DFT results

## monoclinic O2Zr, Te substitutional on O (Te_O), 4-fold Zr-coordinated O site, mean distance 2.21 Å, total magnetic moment 1 μB for q = +3 and 0 μB for q = +2, metastable configuration for q = +2
r²SCAN + one-dimensional multiphonon theory with HSE06 coupling results
remark: it has rearranged away from the named sites; one charge is never the lowest (negative U); the host also self-traps holes; the repulsion is overstated; such values missed their lab check badly, and real capture can be far faster
σ_p (direct multiphonon, 300 K, q = +2): 1.6e-22 cm²

## a Pt vacancy in a stack of amorphous HfO2 between Pt(111) electrodes, in the electrode's outer plane at interface 1, at a site bonded to 1 O + 9 Pt, 9.9×10¹³ per cm²
LAK results
remark: one site in one model; run without spin; only its sign was checked against measurements
ΔΦ_e, positive for increasing effective work function: -0.04 eV

## Ru(0001) (clean surface), adsorbed product of the step Me* → CH2* + H* (earlier: Me is adsorbed alone), θ = 0.99 nm⁻²
r²SCAN on r²SCAN+rVV10 geometries results
remark: the product may have lower forms
work function Φ of the adsorbate/substrate system: 4.82 eV

## cubic diamond (C), Os substitutional (Os_C), ground-state configuration in each charge state
HSE results
relaxation volume for q = +1, E_F at the VBM: 13.7 Å^3
relaxation volume in charge state +1 with the Fermi level at the conduction band minimum: 14.5 Å^3
lower bound over defect orientations of the formation energy change per unit tensile biaxial strain in the (001) plane, charge +1, Fermi level at VBM: -734 meV/%
largest (most positive) strain derivative of the formation energy among defect orientations, (001) biaxial tension, charge state +1, Fermi level at the valence band maximum: -651 meV/%
strain derivative of the defect formation energy for uniaxial stress along [110] (tensile strain positive), charge state +1, E_F at the VBM, minimum over defect orientations: -364 meV/%
maximum strain derivative of the defect formation energy over orientations, uniaxial tension along [110], charge state +1, Fermi level at the VBM: -322 meV/%